DFT results

| compound | symmetry | case | method | remark | result |
|---|---|---|---|---|---|
| TiNbGe4 | Amm2 | on the lattice of TiNbSi4 | DFT (r2SCAN) | - | density of states within about 0.2 eV of the Fermi energy 0.461 states/eV per atom |
| BiNbP2I2 | P2/m | on the lattice of InNbP2I2 | DFT (LDA) | - | density of states within about 0.2 eV of the Fermi energy 0.473 states/eV per atom |
| MoReS4 | - | sheet, -1.6% biaxial strain in its plane | DFT-PBE | doubtful: the average over energy may be far from the value at the Fermi level itself, and can even change the other way | density of states within about 0.2 eV of the Fermi energy 0.493 states/eV per atom |
| TaWS2Se2 | P3m1 | - | DFT (LDA) | - | density of states within about 0.2 eV of the Fermi energy 0.438 states/eV per atom |
| Ga3AsSb2 | P3m1 | - | DFT-PBE | - | density of states within about 0.2 eV of the Fermi energy 0.029 states/eV per atom |
| ZrCrN2 | P-3m1 | - | LAK | not the ground state | density of states within about 0.2 eV of the Fermi energy 0.228 states/eV per atom; average Fermi velocity 5.619 10⁵ m/s; DOS spin polarization near EF 19.10 %; max. atomic spin moment ms 2.529 μB |
| Ag5NiSn2 | Pmm2 | +1% uniaxial strain along [100] | DFT (LDA) | - | density of states within about 0.2 eV of the Fermi energy 0.340 states/eV per atom; uniaxial stress (+ tensile, − compressive) 1.137 GPa |
| TaNb3P4 | Pmm2 | -1.2% biaxial strain in the (010) plane | SCAN | doubtful: the k-mesh, or the interpolation on it, may be too coarse | density of states within about 0.2 eV of the Fermi energy 0.105 states/eV per atom |